First-principles data

r²SCAN+rVV10 predicts that tetragonal Al3In4LiAs6Te2 [No. 115] has a shear modulus of 25 GPa and a tensile modulus of 65 GPa.
HSE gives ZnBeGe2N4 [I-4] a calculated direct gap Eg^dir of 3.83 eV.
r²SCAN+U predicts that monoclinic Co3AsO8 [No. 12] has a largest local moment of 1.03 Bohr magnetons, a saturation magnetic polarisation Js of 0.00 T and an energy of the lowest non-ferromagnetic order relative to the ferromagnetic state of -6 meV per magnetic atom.
r²SCAN predicts that orthorhombic Zn4Ni5Si2 [No. 71] has a shear modulus of 55 GPa and a tensile modulus of 147 GPa.